Simulation summary

NaLiSn2I6 [R3] by PBEsol => volumetric mass density 4.621 g/cm^3, mean distance to the closest neighbouring atom 3.027 Å, lattice parameter a 7.745 Å, c-axis length 21.35 Å, avg. NN distance at the I site (4 neighbors) 3.115 Å
Sc2GaCu3O6 [C2/m] by r2SCAN => volumetric mass density 5.055 g/cm^3, mean distance to the closest neighbouring atom 1.898 Å, lattice parameter a 5.446 Å, lattice parameter b 9.434 Å, c-axis length 5.993 Å, β (conventional cell) 107.8 °
BaLaNi2Ru2Ge4 [C222] by BEEF-vdW => D(E) averaged from about 0.2 eV below to about 0.2 eV above EF 0.660 states/eV per atom
Ta2Co [I4/mcm], -3% biaxial strain in the (001) plane, other dimensions held by r2SCAN => min. optical phonon freq. at Γ (imag. as negative) 114.5 1/cm
Ge8SiC [Imm2] by r2SCAN (remark: without LO-TO splitting) => highest Γ-point phonon frequency 500 1/cm
ScTi5W2Zn4 [I4/mmm] by r2SCAN+D3(BJ)-ATM => D(E) averaged from about 0.4 eV below to about 0.4 eV above EF 0.790 states/eV per atom, spin polarization near the Fermi level -3.86 %, highest spin magnetic moment among all atomic sites 1.018 Bohr magnetons
V2Pd [P4/nmm], at 6 GPa by HSE06 => mean atomic volume 13.3 Å^3/atom
W4Ag [I4/mmm] by PBEsol => formation energy per atom 0.45 eV atom⁻¹
PdSiF6 [R-3m] by PBEsol => min. optical phonon freq. at Γ (imag. as negative) -191.5 1/cm
RbCdIrCl6 [P312] by LDA (remark: doubtful) => effective mass of electrons 3.65 m_e
RbNaMgO2 [C2/c], at 10 GPa by r2SCAN => maximum first-shell bond length around magnesium 1.957 Å, volume change -12.11 %
cubic Na3Sb [Fm-3m], +0.5% uniaxial strain along [001] by vdW-DF3-opt1 => computed energy band gap 0.52 eV; vs experimental value: unstrained Na3Sb (α, P63/mmc): band gap = 1.1 eV
Zn5S3SeTe [R3m] by r2SCAN => reciprocal of the direction-averaged inverse hole effective mass 0.321 m_e
Ga4AlSb5 [Imm2] by r2SCAN => maximum first-shell bond length around antimony 2.673 Å
Sc6Sn2SiTe3 [C2/m], at 2 GPa by AM05 => D(E) averaged from about 0.4 eV below to about 0.4 eV above EF 0.341 states/eV per atom
AgAlIn2 [Amm2] by rev-vdW-DF2 => D(E) averaged from about 0.2 eV below to about 0.2 eV above EF 0.385 states/eV per atom, average band velocity magnitude at EF 10.77 10⁵ m/s